NiPt [P-6m2], +3.6% axial strain along [0001] at fixed cross-section by MEAM (force field) => E_strain 15.41 meV atom⁻¹, uniaxial stress (tension positive) 9.861 GPa
CdZn3Se2Te2 [Pm], under biaxial strain of +2.4% in the (001) plane, other dimensions fixed by GGA-PBEsol => E_strain 10.18 meV atom⁻¹, direction-averaged in-plane stress σ_ip (positive for tension) 2.611 GPa
HfSiO4 [P21], under biaxial strain of -3% in the (001) plane by GGA-PBEsol => E_strain 2.777 meV atom⁻¹, direction-averaged in-plane stress σ_ip (positive for tension) -0.711 GPa
wurtzite GaAs [P63mc], under biaxial strain of +0.75% in the (0001) plane by GGA-PBEsol => E_strain 1.279 meV atom⁻¹, direction-averaged in-plane stress σ_ip (positive for tension) 1.194 GPa
In2GaAlO6 [R3], uniaxial [11-20] strain of +1.5% by MACE-MPA-0+D3(BJ) (machine-learned potential) => E_strain 1.849 meV atom⁻¹, uniaxial stress (tension positive) 3.688 GPa
MoSe2, 2D slab, isotropic in-plane strain of +2% by MACE-MPA-0+D3(BJ) (machine-learned potential) => E_strain 9.622 meV atom⁻¹, mean normal membrane stress (tension positive) 2.313 N/m
alpha-GeTe [R3m], +2.25% biaxial strain in the (0001) plane, other dimensions held by GGA-PBE => E_strain 8.822 meV atom⁻¹, direction-averaged in-plane stress σ_ip (positive for tension) 2.126 GPa
NbWTi2O8 [Imm2], +2% axial strain along [010] at fixed cross-section by PET-MAD-S 1.6 (machine-learned potential) => E_strain 6.316 meV atom⁻¹, uniaxial stress (tension positive) 8.999 GPa
GaAlN2 [Pm], under biaxial strain of +2.4% in the (010) plane by PET-MAD-S 1.6 (machine-learned potential) => E_strain 15.65 meV atom⁻¹, direction-averaged in-plane stress σ_ip (positive for tension) 9.411 GPa
hcp Ru [P63/mmc], +2% biaxial strain in the (0001) plane, other dimensions held by EAM (force field) => E_strain 9.351 meV atom⁻¹, direction-averaged in-plane stress σ_ip (positive for tension) 5.612 GPa
AuScSe2 [P3m1], under biaxial strain of +2.4% in the (11-20) plane by GGA-PBE (remark: doubtful: it relaxed to a cell whose proportions differ from the given one's by over 8%) => E_strain 2.800 meV atom⁻¹, direction-averaged in-plane stress σ_ip (positive for tension) 0.656 GPa
SnGeSi4O12 [C2], -2.4% biaxial strain in the (001) plane, other dimensions held by GGA-PBEsol => E_strain 4.553 meV atom⁻¹, direction-averaged in-plane stress σ_ip (positive for tension) -1.885 GPa
TiPb2S6 [P-3m1], under biaxial strain of -0.75% in the (0001) plane by PBE+D3(BJ) => E_strain 0.937 meV atom⁻¹, direction-averaged in-plane stress σ_ip (positive for tension) -0.896 GPa
Pb2SiSe4 [P21/c], under biaxial strain of +1.5% in the (001) plane, other dimensions fixed by PET-OMAD-S (machine-learned potential) => E_strain 1.407 meV atom⁻¹, direction-averaged in-plane stress σ_ip (positive for tension) 0.484 GPa
GeSb2Se4, 2D slab, isotropic in-plane strain of +0.75% by rev-vdW-DF2 => E_strain 0.796 meV atom⁻¹, mean normal membrane stress (tension positive) 0.830 N/m
Na3Cl2I [P-3m1], +2.4% biaxial strain in the (0001) plane, other dimensions held by PET-MAD-S 1.6 (machine-learned potential) => E_strain 4.800 meV atom⁻¹, direction-averaged in-plane stress σ_ip (positive for tension) 1.201 GPa
Hf4CP4 [I4/mmm], under biaxial strain of -1.2% in the (001) plane by GGA-PBEsol => E_strain 3.904 meV atom⁻¹, direction-averaged in-plane stress σ_ip (positive for tension) -2.148 GPa
Y2InGaO6 [P-6m2], under biaxial strain of +2% in the (0001) plane by MACE-MPA-0 (machine-learned potential) => E_strain 5.971 meV atom⁻¹, direction-averaged in-plane stress σ_ip (positive for tension) 3.342 GPa
In2SeS [R3m], uniaxial [0001] strain of +0.75% by LDA => E_strain 0.003 meV atom⁻¹, uniaxial stress (tension positive) 0.238 GPa
WMoS4, 2D slab, +1% in-plane uniaxial strain perpendicular to the shortest lattice vector by GFN1-xTB (tight binding) => E_strain 0.871 meV atom⁻¹, uniaxial membrane stress (negative in compression) 0.906 N/m
Ge2SbAlS5, 2D slab, isotropic in-plane strain of -1.6% by GGA-PBEsol => E_strain 4.823 meV atom⁻¹, mean normal membrane stress (tension positive) -3.470 N/m
Co2OTe [P3m1], +1.2% uniaxial strain along [11-20] by PET-OMat-S (machine-learned potential) (remark: doubtful: it relaxed to a cell whose proportions differ from the given one's by over 8%) => E_strain 0.318 meV atom⁻¹, uniaxial stress (tension positive) 0.702 GPa
BiTe [R-3m], under biaxial strain of +0.75% in the (0001) plane by GFN1-xTB (tight binding) (remark: doubtful: it relaxed to a cell whose proportions differ from the given one's by over 8%) => E_strain 0.964 meV atom⁻¹, direction-averaged in-plane stress σ_ip (positive for tension) 0.403 GPa
zincblende CdS, under biaxial strain of +3% in the (001) plane by CHGNet 0.3.0 (machine-learned potential) => E_strain 4.156 meV atom⁻¹, direction-averaged in-plane stress σ_ip (positive for tension) 0.883 GPa